DFT results

According to r²SCAN+rVV10, Ag2HgGeTe3S in #1 has a volume of 28.7 Å³ per atom. According to r²SCAN+rVV10, the ordered AlSb0.25As0.75 (110) surface in #215 has a semilocal electron affinity of 4.34 eV and a semilocal ionisation energy of 5.39 eV. At the G0W0 from r²SCAN, with the vacuum from r²SCAN level, the (11-1) surface of ZrSnO4 in P2/c (remark: about 0.4 eV less on a face of like energy) shows an ionisation energy by G0W0 at the most stable face of 8.83 eV and an electron affinity by G0W0 at the most stable face of 3.13 eV. At the r²SCAN+rVV10 level, the (110) surface of A15 Nb3Al in Pm-3n shows a work function of 4.10 eV. At the the study of doping limits (r²SCAN+rVV10, against HSE06's band edges) level, BiRuSe in #14 shows a n-type doping limit below the conduction-band bottom of -0.57 eV, a p-type doping limit above the valence-band top of -0.20 eV and a higher doping limit of -0.20 eV. At the r²SCAN+U level, NaGdCu6O8 in #200 shows a density of 6.68 g/cm³ and an energy above competing phases of 20 meV/atom. According to r2SCAN meta-GGA, the (21-30) face of Gd3WO6(BO3) in #173 has a surface energy of 1.12 J/m². At the r2SCAN meta-GGA level, chalcopyrite CdSnAs2 in #122 shows a density of 5.57 g/cm³, a cohesive energy of 2.72 eV/atom and a states at Fermi level of 0.001 per eV per atom. As measured, it has a density of 5.72 g/cm³ (chalcopyrite).